amorphous HfO$_2$ surface with an OH density of 6.7 nm⁻², reaction O-H* + Y(MeCp)3 → O-Y(MeCp)2* + MeCpH (Y(MeCp)3 = tris(methylcyclopentadienyl)yttrium) at a full inhibitor layer of (dimethylamino)trimethylsilane (bound by SiMe3(NMe2) + H* → SiC3H9* + C2H7N; 2.5 per nm²), less one molecule per cell,, 1.19 nm² cell
functional: rev-vdW-DF2//r²SCAN+rVV10
remark: not checked against measurements; one patch of a glass that a learned potential made
TS energy relative to separated reactants: 0.42 eV
activation barrier from the adsorbed state: 1.29 eV
shift of the transition-state energy by the inhibitor, inhibited less uninhibited surface, each at its best site: 1.24 eV
reaction energy with the products still adsorbed, referenced to the separated reactants: -0.15 eV
ΔE$_r$ for non-interacting reactants going to non-interacting products: -0.72 eV

TiN (100), bare, reaction Mo(CO)6 → Mo(CO)5* + CO* at a full inhibitor layer of iodoethane (bound by EtI → C2H5* + I*; 1.7 per nm²), 1.78 nm² cell
functional: optB88-vdW//r²SCAN+rVV10
remark: not checked against measurements; its electronic state is in doubt; the inhibitors move aside, over an unknown barrier
activation barrier from the adsorbed state: 0.97 eV
reaction energy with the products still adsorbed, referenced to the separated reactants: -1.17 eV

amorphous SiO$_2$ surface with an OH density of 4.1 nm⁻², reaction O-H* + Cu(hfac)2 → O-Cu(hfac)* + Hhfac (Cu(hfac)2 = bis(hexafluoroacetylacetonato)copper) at a full inhibitor layer of (dimethylamino)trimethylsilane (bound by SiMe3(NMe2) + H* → SiC3H9* + C2H7N; 2.8 per nm²), less one molecule per cell,, 1.45 nm² cell, gas at 10 Pa
functional: transition-state theory on ωB97M-V//r²SCAN+rVV10
remark: not checked against measurements; an unconfirmed saddle; one patch of a glass that a learned potential made; the slab has a lower form; with estimated vibrations
Arrhenius parameter E$_a$ for the rate constant from the adsorbed state at 250 °C: 1.12 eV
log10 of the rate constant from the adsorbed state in s⁻¹ at 250 °C: 1.4
log10 of the backward rate constant (s⁻¹) at 250 °C: 11.6
lg of the reactive collision probability at the surface at 250 °C: -8.4

clean Ru(0001), reaction Cu(dmap)2 → Cu(dmap)* + dmap* (Cu(dmap)2 = bis(1-dimethylamino-2-propoxo)copper), 1.57 nm² cell
functional: optB88-vdW//r²SCAN+rVV10
remark: r2SCAN+rVV10 missed its lab check on barriers; a higher saddle may lie on the way; the adsorbed molecule has a nearly broken bond
activation barrier from the adsorbed state: 1.18 eV

W(110) surface covered by half a monolayer of oxygen on triply coordinated sites in a (2×1) pattern, reaction [C2H6N]* + Ru(EtCp)2 → EtCp* + [C2H6N]Ru(EtCp) (Ru(EtCp)2 = bis(ethylcyclopentadienyl)ruthenium) at a full inhibitor layer of (dimethylamino)trimethylsilane (bound by SiMe3(NMe2) → SiC3H9* + C2H6N*; 1.2 per nm²), 1.70 nm² cell, gas at 10 Pa
functional: transition-state theory on rev-vdW-DF2//r²SCAN+rVV10
remark: not checked against measurements; an inhibitor lifts off the surface, over an unknown barrier; from a constrained structure, not a true saddle; with estimated vibrations
log10 of the rate constant from the adsorbed state in s⁻¹ at 250 °C: -22.7

clean Cu(111), dichlorodimethylsilane adsorbed, 0.88 nm² cell
functional: r²SCAN+rVV10
E$_{ads}$ of the molecule (negative = bound): -0.55 eV

amorphous MoO3 with 4.1 OH per nm² (a model of molybdenum's native oxide), reaction O-H* + Ru(tmm)(CO)3 → O-Ru(CO)3(tmm·H)* (Ru(tmm)(CO)3 = tricarbonyl(trimethylenemethane)ruthenium) at a full inhibitor layer of ethanol (bound by EtOH + OH* → C2H5O* + H2O; 3.4 per nm²), less one molecule per cell,, 1.46 nm² cell
functional: optB88-vdW//r²SCAN+rVV10
remark: not checked against measurements; a higher saddle may lie on the way; a structure isn't fully relaxed; from a constrained structure, not a true saddle; one patch of a glass that a learned potential made
TS energy relative to separated reactants: -0.19 eV
activation barrier from the adsorbed state: 0.72 eV
shift of the transition-state energy by the inhibitor, inhibited less uninhibited surface, each at its best site: -0.19 eV

Si(100)-(2×1), with one H on each dimer atom, carrying the product of Si-H* + MoO2Cl2 → Si-MoO2Cl* + HCl (with one of its O inserted into a bond of the surface), reaction MoOCl(μ-O)* + H2 → MoHCl(OH)(μ-O)*, 1.18 nm² cell
functional: optB88-vdW//r²SCAN+rVV10
remark: not checked against measurements; a structure isn't fully relaxed; the path runs on past a lower product; the path was followed in a higher electronic state; the precursor's own reaction is doubtful
reaction energy with the products still adsorbed, referenced to the separated reactants: 0.07 eV